DFT results

KNa₂YBr₃Cl₃ (space group No. 1) | HSE06 (remark: doubtful) | hole mass (harmonic mean over directions) 5.389 m_e
TaWMoSi6 (space group I4mm), neutral Ta-on-W antisite, 36-atom cell | LDA | density of states within about 0.4 eV of the Fermi level 0.221 states/eV per atom
WSnS4 (space group Pmmn), sheet, 3 layers | LDA | calculated band gap 0.00 eV
Mn₄Co₈Pb₃Sb (manganese cobalt lead antimonide) (space group No. 221) | r²SCAN | net magnetic moment 1.37 μB/atom
Ti₂Co₇ intermetallic (space group No. 69), (0 0 1) surface, 11.6 Å thick film | r²SCAN (remark: doubtful) | surface energy 2.46 J/m2
Hf6MnSn2 (space group P-62m), Bi substituting for Sn, 1 in 6 | r²SCAN (remark: doubtful) | substitution energy 0.55 eV
HfZrVS₆ (hafnium zirconium vanadium sulfide) (space group No. 8), two-dimensional crystal, 1 monolayer | r2SCAN+D3(BJ)-ATM | largest spin moment on one atom 1.077 μB
Sr₄Pt₂Cu₆PbAs₇ (space group No. 5), pair in the close arrangement | r2SCAN+rVV10 | density of states within about 0.4 eV of the Fermi level 0.369 states/eV per atom
LaPd₄Zn₈ intermetallic (space group No. 12), Cd_Zn defect (14-fold site), sublattice concentration 1/16 | HSE06 | substitution energy 0.15 eV
CuGeF6 (space group P-1) | HSE06 (remark: doubtful) | calculated widest gap near the Fermi level 4.591 eV
TaNbW₄Mo₂ intermetallic (space group No. 115) | r²SCAN | lattice constant a 4.511 Å | lattice constant c 6.383 Å
Fe₅GaAl₂ intermetallic (space group No. 139), neutral Al_Ga defect, simulation box of 32 atoms | PBEsol+DMFT | largest lasting moment of a d shell in the paramagnet 2.165 μB | largest instantaneous moment of a d shell 2.504 μB
CaPd₂Sn intermetallic, (001)-oriented film, roughly 11 angstroms thick, using the ordered phase's crystallographic axes, outermost calcium atoms replaced by cadmium | LDA | work function 4.67 eV
CaN6 (space group Fddd), Se substituting for N (2-fold site), 1 in 36 | r²SCAN | net spin moment of the cell 1 μB | largest spin moment on one atom 0.314 μB
V₄N₃ (vanadium nitride) (space group No. 139) | r²SCAN | density of states within about 0.4 eV of the Fermi level 0.607 states/eV per atom
Rb₂CrH₅ (rubidium chromium hydride) (space group No. 123), Cd_Cr defect, sublattice concentration 1/4 | HSE06 (remark: not the ground state) | lattice constant a 6.237 Å | lattice constant c 3.858 Å | mean distance from the doped site to its 6 nearest neighbours 1.967 Å | change in volume per atom 3.157 %
Mg5ZnO6 (space group P-4m2), (110) surface, 7.9 Å film | HSEsol | electron affinity 2.66 eV
fluorite-type CoSi2 (space group Fm-3m), Ti substituting for Co, 1 in 8 | LDA (remark: doubtful: it includes the strain energy of another functional's geometry) | substitution energy 1.95 eV
La3ZrSb5 (space group P63/mcm), neutral Sb vacancy (8-fold site), 36-atom cell | r2SCAN+rVV10 | density of states within about 0.4 eV of the Fermi level 0.328 states/eV per atom
Ag₃LaGa₂O₆ (silver lanthanum gallium oxide) (space group No. 12) | SevenNet-0 (machine-learned potential) (remark: doubtful: the cell and its end members may not have kept one structure) | energy of mixing from AgGaO2 and AgLaO2 in the R-3m structure 85.46 meV/atom
BaZrO₃ (barium zirconium oxide) (space group No. 167), (11-20) surface, 11.8 Å thick film | HISS | calculated band gap 5.82 eV; vs observed: bulk BaZrO3 (cubic perovskite, Pm-3m): band gap 5.3 eV
Sn₅BiSe₆ (tin bismuth selenide) (space group No. 12), (0 1 0) surface, 6.2 Å thick film | vdW-DF-C09 (remark: doubtful) | work function 4.16 eV
pyrochlore Lu₂Sn₂O₇ | r2SCAN+D3(BJ)-ATM | calculated widest gap near the Fermi level 3.466 eV | calculated gap between filled and empty levels 3.466 eV
SrNiCu₂Ga₄ intermetallic (space group No. 166), Zn_Ni defect, sublattice concentration 1/4 | r2SCAN+rVV10 | density of states within about 0.4 eV of the Fermi level 0.313 states/eV per atom